First-principles data

Formula & Case & Functional & Remark & Nearest-neighbour distance from the molecule's Al to surface Cu [Å] & Nearest-neighbour distance from the molecule's C to surface Cu [Å] & Maximum Al-C bond elongation upon adsorption [%] \\
\hline
clean Cu(111) & triethylaluminium adsorbed, 0.88 nm² of surface per supercell & r2SCAN+rVV10 & crowded by its periodic images & 2.53 & 2.18 & 11 \\